zinc-blende InP (F-43m), Ga on P's site, net spin 0 μB at charge +4 and 1 μB at charge +3, in a metastable form at charge +3; HSE06 hybrid DFT (remark: it has rearranged away from the named sites; one charge is never the lowest (negative U); such energies were too low in their lab check); photon energy of vertical emission on electron capture at charge +4, if radiative 0.80 eV; vertical absorption energy for exciting an electron from the defect at charge +3 to the conduction band 1.31 eV; vertical optical transition energy for hole ionization at q = +4 0.55 eV
m-HfO₂, missing oxygen atom paired with niobium incorporated on the hafnium sublattice (V_{O}–Nb_{Hf}), at the O site with 4 Hf neighbors (average distance 2.20 Å), spin moment 0 μB in the +1 charge state and 1 μB in the 0 charge state; r2SCAN meta-GGA (remark: such energies were too low in their lab check); photon energy of vertical emission on electron capture at charge +1, if radiative 0.62 eV; vertical absorption energy for exciting an electron from the defect at charge 0 to the conduction band 2.20 eV
beta-Ga2O3 (C2/m), Te on O's site, on the O site with 3 Ga neighbours at a mean 1.91 Å, net spin 0 μB at charge +2 and 1 μB at charge +1; DD-r2SCAN (remark: a lower electronic state was found; one charge is never the lowest (negative U); the host also self-traps holes; such values missed their lab check); vertical emission energy for radiative hole capture at charge state +1 0.94 eV; vertical optical transition energy for hole ionization at q = +2 4.91 eV
wurtzite GaN, platinum at an interstitial site (Ptᵢ), μ_tot(q = +1) = 1 μB, μ_tot(q = 0) = 0 μB; HSE06 hybrid DFT (remark: such energies were too low in their lab check); photon energy of vertical emission on electron capture at charge +1, if radiative 1.38 eV; vertical absorption energy for exciting an electron from the defect at charge 0 to the conduction band 2.63 eV; vertical emission energy for radiative hole capture at charge state 0 0.59 eV; vertical optical transition energy for hole ionization at q = +1 1.84 eV
c-Si, tantalum at an interstitial site (Taᵢ), μ_tot(q = +1) = 2 μB, μ_tot(q = 0) = 1 μB; HSE06 hybrid DFT (remark: the spin is unsure; such energies were too low in their lab check); photon energy of vertical emission on electron capture at charge +1, if radiative 0.43 eV; vertical absorption energy for exciting an electron from the defect at charge 0 to the conduction band 0.59 eV; vertical emission energy for radiative hole capture at charge state 0 0.55 eV; vertical optical transition energy for hole ionization at q = +1 0.71 eV
wurtzite OZn, manganese incorporated on the zinc sublattice (Mn_{Zn}), μ_tot(q = +2) = 3 μB, μ_tot(q = +1) = 4 μB; r2SCAN meta-GGA (remark: one charge would lose its carrier to a band; such energies were too low in their lab check); photon energy of vertical emission on electron capture at charge +2, if radiative 0.47 eV; vertical optical transition energy for hole ionization at q = +2 0.79 eV
alpha-Al2O3 (R-3c), Se on O's site, net spin 1 μB at charge +3 and 0 μB at charge +2, in a metastable form at charge +3 and +2; HSE06 hybrid DFT (remark: one charge is never the lowest (negative U); such energies were too low in their lab check); photon energy of vertical emission on electron capture at charge +3, if radiative 3.30 eV; vertical absorption energy for exciting an electron from the defect at charge +2 to the conduction band 7.54 eV; vertical emission energy for radiative hole capture at charge state +2 0.58 eV; vertical optical transition energy for hole ionization at q = +3 4.82 eV
C-type O₃Y₂, missing oxygen atom (V_{O}), μ_tot(q = 0) = 0 μB, μ_tot(q = -1) = 1 μB; DD-r2SCAN (remark: the host also self-traps holes; such values missed their lab check); vertical emission energy for radiative hole capture at charge state -1 5.27 eV